DFT results

At the r2SCAN+rVV10 level, atomic Cl adsorbed on fluorinated α-Al2O3(0001), with 5.1 terminal F and 5.1 bridging F per nm² (coverage 0.73 per nm²) shows a minimum Cl-Al distance between adsorbate Cl and surface Al of 2.42 angstrom.